Calculations on Na2CdSiS3Te [Cm] with LDA yield an electron band mass of 0.21 m₀.
With TASK, we obtain for ScAg₃As₂O₈ [C2/m, monoclinic] an electron band mass of 0.43 m₀.
Calculations on BeZn₄SeTe₄ [R3m, rhombohedral] with PBEsol yield an electron band mass of 0.13 m₀.
With r2SCAN, we obtain for Cs3AuC4N4 [R3c] an electron band mass of 2.02 m₀.
Calculations on Sc₂O₂ClI [P4mm, tetragonal] with r2SCAN yield an electron band mass of 3.76 m₀.
Calculations on CaZnTa₂N₂O₄ [I-42m, tetragonal] with r2SCAN+D3(BJ) yield an electron band mass of 0.52 m₀.
Calculations on RbAlBr3Cl3 [P1] with r2SCAN (remark: doubtful) yield an electron band mass of 1.14 m₀.
With AM05, we obtain for CsRbK₂Zn₂O₄ [Amm2, orthorhombic] an electron band mass of 0.57 m₀.
With PBEsol, we obtain for GeSSe [Cc, monoclinic] an electron band mass of 0.71 m₀.
With mBEEF, we obtain for GeSi₄C₅ [I-4m2, tetragonal] (remark: doubtful) an electron band mass of 0.30 m₀.
With PBEsol, we obtain for InAl₂PAs₂ [I-4m2, tetragonal] an electron band mass of 0.11 m₀.
With GAM, we obtain for Zr₂Ni₂GaSb [I-42d, tetragonal] (remark: doubtful) an electron band mass of 0.59 m₀.
With PBEsol, we obtain for AlB₄N₅ [Imm2, orthorhombic] (remark: doubtful) an electron band mass of 0.40 m₀.
With PBEsol, we obtain for ScSbO₄ [P2₁/c, monoclinic] an electron band mass of 0.45 m₀.
Calculations on InGaAlP₃ [Cm, monoclinic] with EV93 (remark: doubtful) yield an electron band mass of 0.31 m₀.
With TASK, we obtain for KNa₂As [Fm-3m, cubic] an electron band mass of 0.22 m₀.
With HISS+SOC, we obtain for SrAg₂Te₂ [P-3m1, trigonal] an electron band mass of 0.15 m₀.
With MGGAC, we obtain for ScWN3 [P21/m] an electron band mass of 0.75 m₀.
Calculations on Na₃NbS₂Se₂ [Fmm2, orthorhombic] with r2SCAN yield an electron band mass of 1.45 m₀.
Calculations on CaH₄O₂Br₂ [C2/m, monoclinic] with r2SCAN yield an electron band mass of 0.44 m₀.
Calculations on K3AuC4N4 [R3c] with PBEsol (remark: doubtful) yield an electron band mass of 8.65 m₀.
With HSE06, we obtain for Ba₂Sr₂P₂O [I4/mmm, tetragonal] an electron band mass of 0.27 m₀.
With r2SCAN+rVV10, we obtain for Cd₂BiSbO₆ [R-3, rhombohedral] an electron band mass of 0.76 m₀.
Calculations on TlHSe [Pm, monoclinic] with r2SCAN+rVV10 yield an electron band mass of 0.35 m₀.